Simulation summary

Within DFT-LDA, Ti<sub>4</sub>NiGaC<sub>2</sub> (titanium nickel gallium carbide) (P-6m2, no. 187) is found to have a N(E) within ~0.2 eV of E<sub>F</sub> of 0.474 states/eV per atom.

LiBeAs (lithium beryllium arsenide) (P6<sub>3</sub>mc, no. 186) was studied in DFT (PBEsol), where its formation energy from the elements equals -0.47 eV atom⁻¹.

Ti<sub>2</sub>AuC (titanium gold carbide) (R-3m, no. 166) was studied in r2SCAN meta-GGA, where its volume equals 13.9 Å³ per atom.

rock salt MgSe (-1.5% uniaxial deformation along [111]) was studied in PBEsol+D3, where its volume equals 20.1 Å³ per atom.

Within r2SCAN meta-GGA, RuGa2 (Fddd) (remark: without LO-TO splitting) is found to have an ω<sub>max</sub>(Γ) of 294 cm⁻¹.

Within GFN1-xTB (tight binding), InGa<sub>5</sub>P<sub>6</sub> (indium gallium phosphide) (P31m, no. 157) (remark: without LO-TO splitting) is found to have an ω<sub>max</sub>(Γ) of 347 cm⁻¹.

Within DFT (PBEsol), Sr4SiGeO8 (F222) (+0.75% shear strain between [100] and [001]) is found to have a lowest zone-center optical phonon frequency (negative if imaginary) of 69.90 cm⁻¹.

YFBr2 (P63/mmc) was studied in PET-MAD-S 1.6+D3(BJ) (machine-learned potential), where its lowest zone-center optical phonon frequency (negative if imaginary) equals 19.14 cm⁻¹.

Within vdW-DF3-opt2, CsVN<sub>2</sub> (cesium vanadium nitride) (Fd-3m, no. 227) is found to have a volume of 18.0 Å³ per atom.

the Lu-Co-Ni compound Lu<sub>2</sub>CoNi<sub>3</sub> (R-3m, no. 166) was studied in r²SCAN+rVV10, where its total magnetic moment per atom equals 0.32 μ_B/atom.

Ge<sub>6</sub>SiC (R3m, no. 160) was studied in HSE06 hybrid DFT, where its N(E) within ~0.2 eV of E<sub>F</sub> equals 0.056 states/eV per atom.

Ag<sub>2</sub>CdZrS<sub>4</sub> (silver cadmium zirconium sulfide) (I-42m, no. 121) was studied in mBEEF, where its theoretical VBM–CBM gap equals 1.69 eV.

Within r2SCAN meta-GGA, Ti<sub>3</sub>VC<sub>2</sub>Ga<sub>2</sub> (P3m1, no. 156) is found to have a volume of 13.1 Å³ per atom.

the Y-Ru-Zn compound YRuZn (P-6m2, no. 187) was studied in WC, where its N(E) within ~0.2 eV of E<sub>F</sub> equals 0.400 states/eV per atom and its average v<sub>F</sub> equals 5.411 10⁵ m/s.

NaAg<sub>3</sub>ZrTe<sub>4</sub> (sodium silver zirconium telluride) (P-43m, no. 215) was studied in DFT (PBEsol), where its volume equals 31.3 Å³ per atom.

AlSiS<sub>3</sub> (P-31m, no. 162) was studied in DFT (PBEsol), where its compression modulus equals 70 GPa.

Within DFT (PBEsol), In<sub>2</sub>Ga<sub>2</sub>PAs<sub>3</sub> (P3m1, no. 156) is found to have a lowest zone-center optical phonon frequency (negative if imaginary) of 37.70 cm⁻¹, a direction-averaged lattice contribution to the thermal conductivity at 300 K of 14.51 W/mK, a lattice thermal conductivity perpendicular to the c axis at 300 K of 15.60 W/mK, a κ<sub>ph</sub> ∥ c at 300 K of 12.32 W/mK and a direction-averaged lattice contribution to the thermal conductivity at 300 K with every element isotopically pure of 14.60 W/mK.

the Mo-Cu compound Mo<sub>3</sub>Cu (Immm, no. 71) was studied in r2SCAN meta-GGA, where its crystallographic density D<sub>x</sub> equals 9.847 g/cm³, its mean nearest-neighbor separation equals 2.626 Å, its lattice parameter a equals 3.270 Å, its lattice constant b equals 4.277 Å, its c lattice constant equals 8.474 Å and its average Cu-site bond length (14 nearest neighbors) equals 2.864 Å.

Sc<sub>2</sub>Ni<sub>2</sub>Ge (scandium nickel germanide) (Immm, no. 71) (+2% (010) biaxial strain) was studied in r2SCAN meta-GGA, where its lattice parameter a equals 4.092 Å, its lattice constant b equals 4.967 Å, its c lattice constant equals 7.899 Å, its crystallographic density D<sub>x</sub> equals 5.790 g/cm³, its mean nearest-neighbor separation equals 2.515 Å and its shortest Ni–neighbor distance in the first coordination shell equals 2.355 Å.

InGa<sub>3</sub>As<sub>4</sub> (indium gallium arsenide) (Pmm2, no. 25) (-1% (010) biaxial strain) was studied in HSE06 hybrid DFT, where its volume equals 23.9 Å³ per atom.

AuScO<sub>2</sub> (gold scandium oxide) (R-3m, no. 166) was studied in DFT (PBEsol) (remark: doubtful), where its m<sub>e</sub>* equals 0.35 m_0.

Within r2SCAN meta-GGA, HgCd<sub>6</sub>SeTe<sub>6</sub> (R3m, no. 160) is found to have a lowest zone-center optical phonon frequency (negative if imaginary) of 14.98 cm⁻¹, a direction-averaged lattice contribution to the thermal conductivity at 300 K of 1.570 W/mK, a lattice thermal conductivity perpendicular to the c axis at 300 K of 1.731 W/mK, a κ<sub>ph</sub> ∥ c at 300 K of 1.247 W/mK and a direction-averaged lattice contribution to the thermal conductivity at 300 K with every element isotopically pure of 1.583 W/mK.

Within DFT (PBEsol), the Ta-Nb-W-V compound TaNb<sub>2</sub>W<sub>2</sub>V (Cmmm, no. 65) is found to have a longitudinal wave speed c<sub>L</sub> in a polycrystal of 4.851 km s⁻¹, a polycrystalline shear wave velocity of 2.237 km s⁻¹ and a Debye temperature from elastic constants of 297.1 K.

AlGaSnI<sub>6</sub> (aluminum gallium tin iodide) (R3, no. 146) (-0.5% uniaxial deformation along [1-100]) was studied in rVV10, where its theoretical VBM–CBM gap equals 1.93 eV.

Within Stillinger-Weber (force field), CdZn<sub>6</sub>S<sub>7</sub> (cadmium zinc sulfide) (R3m, no. 160) (sheared by +3.6% between the [11-20] and [0001] axes) is found to have a lowest zone-center optical phonon frequency (negative if imaginary) of 31.82 cm⁻¹.

YPSe<sub>4</sub> (P-1, no. 2) (external pressure of 0.5 GPa) was studied in rVV10, where its lowest zone-center optical phonon frequency (negative if imaginary) equals 51.50 cm⁻¹.

MgZnIn<sub>4</sub>O<sub>8</sub> (magnesium zinc indium oxide) (F-43m, no. 216) (-2.25% uniaxial deformation along [111]) was studied in PET-OMAD-S (machine-learned potential), where its volume equals 12.7 Å³ per atom.

MoP<sub>2</sub> (molybdenum phosphide) (C2/m, no. 12) (+1.5% (001) biaxial strain) was studied in HISS, where its N(E) within ~0.2 eV of E<sub>F</sub> equals 0.134 states/eV per atom, its strain energy per atom equals 8.301 meV/atom and its mean biaxial stress (tension positive) equals 6.064 GPa.

H<sub>2</sub>P<sub>2</sub>ZrO<sub>6</sub> (P-3m1, no. 164) was studied in SevenNet-l3i5+D3(BJ) (machine-learned potential) (remark: without LO-TO splitting), where its ω<sub>max</sub>(Γ) equals 2594 cm⁻¹.

Within r²SCAN+D3(BJ), Mg<sub>3</sub>CdO<sub>4</sub> (magnesium cadmium oxide) (Pmmm, no. 47) (-0.75% uniaxial deformation along [100]) (remark: without LO-TO splitting) is found to have an ω<sub>max</sub>(Γ) of 605 cm⁻¹.

Within r2SCAN meta-GGA, SnGeSiO<sub>6</sub> (P312, no. 149) is found to have a volume of 9.6 Å³ per atom.

Within SOGGA, the Zr-Ti-Ni compound Zr<sub>2</sub>TiNi (P4/mmm, no. 123) is found to have a lowest zone-center optical phonon frequency (negative if imaginary) of 115.9 cm⁻¹.